DFT results

C14H28CoN2O12(101) surface in No. 2, terminated by H (out of 3 H) over H (out of C2H), O (out of C2O), H3O2 (out of H5NO2) and HO, from the bulk band edges | r²SCAN+U+rVV10 | ionization energy: 6.22 eV